Simulation summary

HISS+SOC run on Ti₂WMoS₂Se₆ (space group Pmm2), biaxially strained by -1% in the (010) plane finished: electronic density of states near the Fermi level (within about 0.4 eV) = 0.230 states/eV per atom
HISS run on HfSe₃ (space group P2₁/m), uniaxially strained by +0.75% along [010] finished: theoretical smallest direct gap = 1.714 eV